| Crystal | Symmetry | Method | ΔHf [eV atom⁻¹] | experimental value |
|---|---|---|---|---|
| zinc tungsten molybdenum nitride (Zn4W4Mo3N14) | P-6m2, hexagonal | r²SCAN | -0.40 | - |
| Rb3AsTe3 | C2/c | r2SCAN+rVV10 | -0.88 | - |
| La2YMg2 intermetallic | R-3m, rhombohedral | r²SCAN | -0.08 | - |
| KGaAl2SnP4 | P6_3mc, hexagonal | r2SCAN+rVV10 | -0.57 | - |
| KMgAsO4 | P63 | r²SCAN | -2.13 | - |
| PaNTe | P4/nmm | r2SCAN+D4 | -1.81 | - |
| Ta5Nb2 intermetallic | P6/mmm, hexagonal | r²SCAN | 0.14 | - |
| barium hexafluorohafnate | R-3, rhombohedral | r²SCAN | -4.16 | - |
| zinc tungsten oxide (Zn2WO4) | C2/c, monoclinic | r2SCAN+U | -1.71 | - |
| lanthanum scandium telluride (LaSc2Te4) | Cmcm, orthorhombic | r2SCAN+rVV10 | -1.57 | - |
| vanadium digermanide | P6_222, hexagonal | r²SCAN | -0.13 | - |
| ScGeSbTe4 | P21/m | r²SCAN | -0.57 | - |
| Ba4YBi2TaO12 | P2/m, monoclinic | r²SCAN | -2.72 | - |
| SnBiPSe | R3m | r²SCAN | -0.19 | - |
| W4Mo3Te6S8 | R3, rhombohedral | r2SCAN+rVV10 | -0.61 | - |
| MgIn2GeP4 | I-42m, tetragonal | HSE06 | -0.35 | - |
| magnesium arsenide (MgAs2) | I4_122, tetragonal | r²SCAN | -0.42 | - |
| MgZn3Sb8O16 | C222 | r2SCAN+rVV10 | -1.63 | - |
| CaGe2S2 | P-3m1, trigonal | r2SCAN+rVV10 | -1.10 | - |
| Hf5IrBi2 intermetallic | I4/mcm, tetragonal | r²SCAN | -0.42 | - |
| magnesium vanadium oxide (Mg6VO7) | R-3, rhombohedral | r2SCAN+U | -2.91 | - |
| mercury niobium oxide (HgNb2O6) | Pbcn, orthorhombic | r²SCAN | -2.35 | - |
| RaBaSrPbTe4 | Pmma, orthorhombic | r2SCAN+rVV10 | -1.63 | - |
| titanium copper boride (Ti2CuB3) | Cmcm, orthorhombic | r²SCAN | -0.87 | - |
| lead bismuth oxide (PbBi2O4) | R-3m, rhombohedral | HSE06+D3 | -0.98 | - |
| rubidium sodium bismuth fluoride (Rb2NaBiF6) | P2_1/c, monoclinic | r²SCAN | -2.84 | - |
| OsIr7Al8 | Pm-3m | r²SCAN | -1.01 | - |
| ZnBe3Se4 | I-42m | r2SCAN+rVV10 | -0.90 | - |
| lead bismuth telluride (Pb7Bi4Te13) | P-1, triclinic | r2SCAN+rVV10 | -0.36 | - |
| rubidium copper niobium telluride (RbCu2NbTe4) | Ama2, orthorhombic | r2SCAN+rVV10 | -0.56 | - |
| vanadium(III) oxyfluoride | Pnma, orthorhombic | r2SCAN+U | -2.82 | - |
| CdTiO3 | Pna21 | r2SCANh | -2.55 | CdTiO3 (phase not stated): formation enthalpy -1231 kJ/mol (298 K) |